First-principles data

We ran r2SCAN on rhombohedral V4NbCN4 (space group #160) and found that its DOS within ~0.2 eV of EF is 0.638 states/eV per atom.